DFT results

crystal; space group; system; functional; remark; result
interstitial H near the interface of nitrided SiO2 on the polar faces of 4H-SiC; -; 1.9 Å into the amorphous SiO2 from interface 1, the Si face, (0001), of 4H-SiC against nitrided SiO2, bonded to 1 N at charge +1, bonded to 1 Si at charge -1, Fermi level at the VBM of 4H-SiC, against H2 molecules; HSE; "one site in one model; not checked against measurements"; "formation energy (charge +1) -1.52 eV; formation energy (charge 0) 2.29 eV; formation energy (charge -1) 3.08 eV"
B33 TiNi; Cmcm; axes a < c < b; PBEsol + Boltzmann transport with electron-phonon scattering; the same calculation in r2SCAN missed its lab check; "phonon-limited resistivity at 295 K (along a) 28.3 μΩ cm; phonon-limited resistivity at 295 K (along b) 36.9 μΩ cm; phonon-limited resistivity at 295 K (along c) 33.9 μΩ cm; phonon-limited resistivity at 295 K (from the conductivity's mean over directions) 32.7 μΩ cm; electron mean free path at 295 K, as ρλ over the phonon-limited resistivity 6.23 nm"
RhH(PF3)4(ads) on Rh(111); -; -; r²SCAN+rVV10//rev-vdW-DF2; "the same calculation in rev-vdW-DF2 missed its lab check on binding energies; an adsorbed state has a lower form, perhaps behind a barrier; the slab's lower magnetic state isn't used"; "harmonic free energy of adsorption at 10 Pa (200 °C) -0.67 eV; harmonic free energy of adsorption at 10 Pa (300 °C) -0.36 eV; harmonic free energy of adsorption at 10 Pa (400 °C) -0.04 eV"
the gas-phase ion-pair formation e⁻ + ClCN → CN⁻ + Cl⁺ + e⁻; -; parent molecule: cyanogen chloride; CCSD(T)//ωB97X-D3(BJ); not checked against measurements; thermochemical threshold energy at 0 K 13.35 eV
free pair of neutral niobium and silver atoms; -; putative electronic ground state; scalar-relativistic r²SCAN; -; "highest occupied orbital energy (0.7 Å apart) -4.05 eV; highest occupied orbital energy (0.8 Å apart) -3.51 eV; highest occupied orbital energy (0.9 Å apart) -3.81 eV; highest occupied orbital energy (1 Å apart) -4.18 eV; highest occupied orbital energy (1.1 Å apart) -4.11 eV; highest occupied orbital energy (1.2 Å apart) -3.99 eV"
gaseous CoO2; -; name: cobalt dioxide; binary-encounter-Bethe (BEB) theory on Hartree-Fock orbitals with an ωB97M-V threshold; "not checked against measurements; its ionization threshold is unsure; Hartree-Fock's electronic state may differ from DFT's; a ground state's spin is unsure; spin-contaminated"; "electron-impact ionization rate coefficient (Maxwellian electrons, kT = 2 eV) 4.7e-17 m³/s; electron-impact ionization rate coefficient (Maxwellian electrons, kT = 3 eV) 5.1e-16 m³/s; electron-impact ionization rate coefficient (Maxwellian electrons, kT = 5 eV) 4.3e-15 m³/s; electron-impact ionization rate coefficient (Maxwellian electrons, kT = 10 eV) 2.7e-14 m³/s"
hexagonal ZnO; No. 186; In substituting for Zn at the I1 intrinsic stacking fault on (0001), in the q = +1 charge state; r²SCAN; -; "Bader charge of In (on the site nearest the fault plane) 1.83 e; distance from In to its nearest atom (on the site nearest the fault plane) 2.056 Å; Bader charge of In (far from the fault) 1.84 e; distance from In to its nearest atom (far from the fault) 2.056 Å"
gas-phase ion-pair formation e⁻ + GeMe3(NMe2) → GeMe3⁺ + NMe2⁻ + e⁻; -; -; B2GP-PLYP-D3(BJ)//ωB97X-D3(BJ); not checked against measurements; thermochemical threshold energy at 0 K 9.07 eV
gaseous CHF=CF⁺; -; cation of: 1,2-difluorovinyl radical; ωB97M-V//ωB97X-D3(BJ); a ground state's spin is unsure; ground-state spin multiplicity 1
rhombohedral ZnInGaO4; No. 160; W substituting for Zn, ordered structure, +4 charge state, defect concentration 1×10²⁰ cm⁻³, electron-phonon scattering neglected; HSE06 (partly with r²SCAN force constants) + T-matrix and Boltzmann transport; "the same calculation in r2SCAN missed its lab check on dopants that give free carriers; the real, disordered material conducts heat much less well"; "mean phonon-defect scattering rate from the mass change alone (0.5 THz) 0.017 ns⁻¹; mean phonon-defect scattering rate from the mass change alone (1 THz) 0.34 ns⁻¹; mean phonon-defect scattering rate from the mass change alone (1.5 THz) 2.9 ns⁻¹; mean phonon-defect scattering rate from the mass change alone (2 THz) 29 ns⁻¹; mean phonon-defect scattering rate from the mass change alone (3 THz) 40 ns⁻¹; mean phonon-defect scattering rate from the mass change alone (4 THz) 47 ns⁻¹"
layered hexagonal (held flat) AlN with B on 4.17% of the cation sites; -; clamped to the wurtzite phase's (0001) plane at -2% biaxial strain, one quasi-random Al46B2N48 cell; r²SCAN; not checked against measurements; "lattice constant a 3.024 Å; lattice constant c 4.688 Å"
the reaction Ni(CH3)Cl* + H* → NiCl* + CH4* on Al/Ni-terminated NiAl(110); -; -; r²SCAN+rVV10//rev-vdW-DF2; "the same calculation in rev-vdW-DF2 missed its lab check; the saddle is only one stage's, and another may be higher; DFT didn't follow the whole path"; activation barrier from the separately adsorbed reactants 0.48 eV